We ran HSE06-D3(BJ)//r2SCAN+rVV10 on the reaction P (adatom) + Si (top layer) → P (top layer) + Si (adatom) (an adatom's exchange into the top layer) on clean Si(001)-2×1, strained by +1.5% in its plane (2.44 nm² cell) (remark: not checked against measurements; a bare dimer is flat rather than buckled in some state; on this stretched face a flat dimer may be lower) and found that its reaction energy is 0.60 eV and its reaction energy (to the product, at the best site found) is 0.32 eV.
We ran LAK on r2SCAN geometries on an O atom (bonded to 3 Ga; 2.74 Å from the defect) at an O vacancy holding one H (charge +1; as H on metal; the missing O was bonded to 3 Ga; nearest metals Ga at 1.9 Å, Ga at 2.3 Å, Ga at 2.3 Å, Zn at 2.5 Å and Ga at 3.4 Å) in amorphous phase of In-Ga-Zn-O with 1:2:1 cation stoichiometry (remark: such values missed their lab check; a learned potential made the glass) and found that its quadrupole coupling C_Q of ¹⁷O is 5.09 MHz.
We ran r2SCAN+rVV10 on a surface O atom (bonded to 2 Zn, and to Si of the adsorbate; 0.1 Å above the adsorbate-free surface's top heavy atom) beside reacted SiH2I2 (split into H2ISi (on O) and I (on Zn)) on bare amorphous InGaZnO4 (coverage 0.86 per nm²) (remark: one small patch, and a learned potential made the glass; other products may be lower) and found that its bond length O-Zn is 1.96 Å and its bond length O-Si (to the adsorbate) is 1.63 Å.
When C-doped Ge (Fd-3m, 6.8×10²⁰ cm⁻³, 1.56 at.% substitutional C) (periodically repeated neutral dopants, lattice constants fixed at the undoped r2SCAN values, no SOC, L-point conduction band edge) is calculated with TASK on r2SCAN geometries (remark: not checked against measurements), the energy of the conduction valley at Γ relative to the band edge (undoped host) is -0.077 eV, the energy of the conduction valley at 0.81 of the way from Γ to X relative to the band edge (undoped host) is 0.439 eV and the change on doping in the energy of the conduction valley at 0.81 of the way from Γ to X relative to the band edge is -0.007 eV.
We ran binary-encounter-Bethe (BEB) theory on Hartree-Fock orbitals with an ωB97M-V threshold on gaseous GeHCl (name: chlorogermylene) (remark: not checked against measurements) and found that its electron energy at the peak of the ionization cross section is 60 eV.
When the reaction O-H* + AlMe2(OiPr) → O-AlMe(OiPr)* + CH4 (AlMe2(OiPr) = isopropoxodimethylaluminium) on OH-terminated amorphous SiO2 (4.1 OH nm⁻²) (10 Pa gas pressure, 1.45 nm² cell) is calculated with transition-state theory on HSE06-D3(BJ)//r2SCAN+rVV10 (remark: r2SCAN+rVV10 missed its lab check on sticking probabilities; one patch of a glass that a learned potential made; the adsorbed and transition states count from slightly different forms of the surface; the slab has a lower form; with estimated vibrations), the log10 of the rate constant of the reaction from the adsorbed state in s⁻¹ (250 °C) is 6.0.
When interstitial W (W_i) in Si (silicon) (using elemental reference phases for the atomic chemical potentials) is calculated with rev-vdW-DF2 with HSE06 band edges (remark: a lower state may be missing; not checked against measurements), the formation energy with Fermi level in mid gap is 3.29 eV and the most stable charge with Fermi level in mid gap is 0.00 e.
When an O atom (neighbours Zn at 1.93 Å (which has 4 O), In at 2.10 Å (5 O), In at 2.20 Å (6 O); 2.71 Å from the defect) at an O vacancy (charge +1; the missing O was bonded to 1 In, 1 Ga and 1 Zn; nearest metals In at 2.3 Å, Zn at 2.3 Å, Ga at 2.6 Å, Zn at 3.2 Å and Ga at 3.6 Å) in amorphous phase of In-Ga-Zn-O with 1:3:2 cation stoichiometry is calculated with r²SCAN (remark: a learned potential made the glass; it may ionize in a larger cell; this form is never the stable one in HSE06), the net s spin on the atom (in its PAW sphere) is 0.007 electrons and the net p spin on the atom (in its PAW sphere) is 0.054 electrons.
We ran LAK on r2SCAN geometries on a Ga atom (neighbours O at 1.83, 1.89, 2.01 and 2.16 Å; H at 1.58 Å; nearest metal In at 2.90 Å; 1.58 Å from the defect) at an O vacancy holding one H (charge +1; as H on metal; the missing O was bonded to 1 Ga and 3 Zn; nearest metals Ga at 1.7 Å, Zn at 1.9 Å, Zn at 2.5 Å, Zn at 2.6 Å and Zn at 3.2 Å) in amorphous phase of In-Ga-Zn-O with 1:1:4 cation stoichiometry (remark: such values missed their lab check; a learned potential made the glass; includes a lasting rearrangement of the glass) and found that its quadrupole coupling C_Q of ⁷¹Ga is -20.9 MHz and its field-gradient asymmetry η is 0.85.
When a P-for-O substitution (P_O) in MgO (magnesium oxide) (net magnetization 1 μB (q = 0), 0 μB (q = -1)) is calculated with HSE, the mass-weighted displacement ΔQ between the charge states (0/-1) is 1.31 amu^½ Å and the largest displacement of an atom between the charge states (0/-1) is 0.08 Å.
We ran ωB97M-V without VV10//ωB97X-D3(BJ) on gaseous IrFCl (name: chlorofluoroiridium) and found that its dipole moment is 0.93 D.
We ran HSE on a Zn-site vacancy (V_Zn) in zinc-blende ZnS (most favourable atomic arrangement for each defect charge) (remark: not checked against measurements) and found that its transition level above valence band (0/-2) is 0.99 eV, its pressure coefficient of the transition level's height above the valence band (0/-2) is -30 meV/GPa and its pressure coefficient of the transition level's depth below the conduction band (0/-2) is 93 meV/GPa.
We ran r2SCAN+rVV10//rev-vdW-DF2 on the step in which adsorbed WO2(CH3)Cl and adsorbed H react to give adsorbed WO2Cl and adsorbed CH4 on W(110) (remark: the same calculation in rev-vdW-DF2 missed its lab check; the saddle is only one stage's, and another may be higher; DFT didn't follow the whole path) and found that its activation barrier from the separately adsorbed reactants is 1.37 eV.
We ran r2SCAN+rVV10 on the removal of one surface atom as H2O(g) on initially bare amorphous Al2O3, after adsorbing 2.7 HCl per nm² (1.11 nm² cell) (remark: not checked against measurements; a rebuilt layer, which a real surface needn't reach; an upper bound; one patch of a glass that a learned potential made) and found that its removal energy (at the easiest site found, with any ligands taken from the surface) is 2.62 eV.
We ran PBEsol on r2SCAN+rVV10 geometries on TiO2 in the rutile structure with Ti partially replaced by Ba and Ta (1 and 2, respectively, in 16 formula units) (lowest in energy of the arrangements tried, relaxed to σ_ij = 0, P1 space group, indexed on the ideal rutile cell with a ≤ b) (remark: not checked against measurements; the rutile cell is partly reconstructed; the rutile cell can't hold a distortion that may lower it) and found that its mean Born effective charge of Ti along a is 5.72 e, its mean Born effective charge of Ti along b is 5.87 e, its mean Born effective charge of Ti along c is 6.93 e, its mean Born effective charge of Ta along a is 7.16 e, its mean Born effective charge of Ta along b is 7.07 e and its mean Born effective charge of Ta along c is 8.36 e.
When layered hexagonal (held flat) Al0.75Sc0.25N with Zr on 6.25% of the cation sites and compensating vacancies on 2.08% of the cation sites (stress-free, one quasi-random Al32Sc12Zr3N48 cell) is calculated with HSE06 on r2SCAN+rVV10 geometries (remark: not checked against measurements), the highest filled level relative to the wurtzite phase's (aligned at the anions) is 0.54 eV and the lowest empty level relative to the wurtzite phase's (aligned at the anions) is -0.21 eV.
When an Al-for-Si substitution (Al_Si) in ZrSi2 (zirconium disilicide) (Cmcm, no. 63) (Si site, Wyckoff 4c, nearest neighbor Si, d_NN = 2.60 Å) is calculated with r²SCAN (remark: not checked against measurements), the formation energy relative to that of Al's most stable site (extreme Zr-rich limit, where a native defect costs no energy) is 0.00 eV, the formation energy relative to that of Al's most stable site (extreme Si-rich limit, where a native defect costs no energy) is 0.22 eV and the formation energy relative to that of Al's most stable site (chemical potentials midway between their two extremes) is 0.00 eV.
When the aqueous [Ti(C5HF6O2)(OH)3(H2O)] complex (distorted octahedral, singlet, ligand bound by 2 carbonyl O; ligand, in any protonation state: hexafluoroacetylacetonate) is calculated with B3LYP-D4/C-PCM with no outer waters, the O-H bond length of the most positive H is 0.971 Å, the zero-point energy is 335.9 kJ/mol and the coordination number of Ti is 6.
When a freestanding anatase-phase (I41/amd) TiO2 nanosheet with (100) faces and 8 cation layers (1:1 replacement of oxygen by NH, 4 per side in a 72 Å² (2×1) cell) is calculated with r2SCAN+rVV10 (remark: not checked against measurements; sensitive to the arrangement of H; the k-mesh can miss a band edge), the ionisation energy (mean of both faces) is 6.05 eV, the electron affinity (mean of both faces) is 3.98 eV and the calculated band gap (counting any surface states) is 2.07 eV.
When BaZrO3 (ilmenite type) (R-3, stress-free) is calculated with r2SCAN+rVV10 (remark: not checked against measurements; the ilmenite-type cell's phonons weren't tested), the mean bond length of Ba is 2.685 Å, the effective coordination number of Ba is 5.9, the mean bond length of Zr is 2.111 Å and the effective coordination number of Zr is 5.9.
When C16 copper dialuminide (J ⟂ [11-1] within the (101) surface plane, single crystal, Fuchs-Sondheimer-type diffuse surfaces with p = 0) is calculated with r2SCAN + a Boltzmann size-effect model (remark: not checked against measurements; its bulk resistivity comes from a calculation that missed its lab check), the thin-film resistivity at 295 K (5 nm thick) is 12.7 μΩ cm, the thin-film resistivity at 295 K (10 nm thick) is 9.27 μΩ cm and the thin-film resistivity at 295 K (20 nm thick) is 7.39 μΩ cm.
We ran RPBE//rev-vdW-DF2 on the WAl5(10-11) surface (P6322, no. 182) (outer planes as cut: W/Al/Al/Al at depths of 0.0/0.3/0.6/1.0 Å) (remark: not checked against measurements) and found that its work function is 4.06 eV.
When a Ga atom (bonded to 4 O at 1.82 to 1.91 Å) in non-crystalline Ga-Zn oxide of metal composition Ga:Zn = 1:5 (pristine structure from quench run 1) is calculated with HSE06 on r2SCAN geometries (remark: such values missed their lab check; a learned potential made the glass), the quadrupole coupling C_Q of ⁷¹Ga is 18.4 MHz.
We ran r2SCAN + T-matrix and Boltzmann transport on a Zr-for-Si substitution (Zr_Si) in β-silicon nitride (isotropic average, with 1e20 neutral defects per cm³) (remark: this method missed its lab check; may not be converged in the phonon mesh; this method makes the pure crystal's conductivity far too high) and found that its lattice thermal conductivity at 300 K (with only the defect's mass change) is 103 W/(m K) and its lattice thermal conductivity at 300 K (with only the defect's force-constant change) is 92.7 W/(m K).
We ran scalar-relativistic ωB97M-V on an isolated pair of neutral Al and Ni atoms (lowest electronic state found, relative to the separate atoms) (remark: not checked against measurements) and found that its interaction energy (1.1 Å apart) is 31.64 eV, its interaction energy (1.2 Å apart) is 19.33 eV, its interaction energy (1.3 Å apart) is 11.71 eV, its interaction energy (1.4 Å apart) is 6.840 eV, its interaction energy (1.5 Å apart) is 3.666 eV and its interaction energy (1.6 Å apart) is 1.593 eV.
We ran rev-vdW-DF2 on CH3C(C)OH* on Ir(111) and found that its shortest bond from adsorbate C to surface Ir is 2.01 Å, its longest C-C bond length within the adsorbate is 1.49 Å, its C-H bond length within the adsorbate is 1.10 Å, its C-O bond length within the adsorbate is 1.33 Å and its O-H bond length within the adsorbate is 0.99 Å.
When the reactant complex of the gas-phase reaction Mo(MeCp)(CO)2(NO) + SiH(NH2)3 → MoH(CO)2(NO) + Si(NH2)3(cyclo[C(CH3)CHCHCHCH]) (singlet; second reactant: a molecular model of a hydride on nitride; surface modeled: silicon nitride) is calculated with ωB97X-D3(BJ), the Si-C distance (bond that the reaction forms) is 4.95 Å and the Si-C Mayer bond order (bond that the reaction forms) is 0.00.
We ran B2GP-PLYP-D3(BJ)//ωB97X-D3(BJ) on the gas-phase dissociative ionization e⁻ + As(vinyl) → As⁺ + C2H3 + 2 e⁻ (remark: not checked against measurements; an atom's spin-orbit lowering may be too small) and found that its thermochemical threshold energy at 0 K is 12.51 eV.
We ran B2GP-PLYP-D3(BJ)//ωB97X-D3(BJ) on the gas-phase dissociative electron attachment e⁻ + HfCp2(NH2)2 → HfCp2(NH2) + NH2⁻ (remark: not checked against measurements) and found that its thermochemical threshold energy at 0 K is 3.11 eV.
We ran r2SCAN-D4//PBE0-D3(BJ) on the gas-phase reaction W(OEt)6 → W(OEt)5 + OEt (remark: not checked against measurements) and found that its bond dissociation enthalpy at 298 K is 324.8 kJ/mol.
When the gas-phase dissociative electron attachment e⁻ + ClO2 → ClO⁻ + O is calculated with B2GP-PLYP-D3(BJ)//ωB97X-D3(BJ) (remark: not checked against measurements), the thermochemical threshold energy at 0 K is 0.24 eV.
When S on the Ru site at the coincidence interface between RuAl(110) and Si-terminated 3C-SiC(111) (Γ = 1/1.64 atoms/nm², 13:20 interface supercell, twisted by 16.1°, SiC lattice strained 0.8% and -1.3%) is calculated with GGA-PBEsol (remark: the same calculation in r2SCAN missed its lab check; an idealized interface, with no sites tried inside the SiC), the Rice-Wang change in the work of separation per solute atom (negative if embrittling) (solute on the RuAl fracture surface) is -1.45 eV.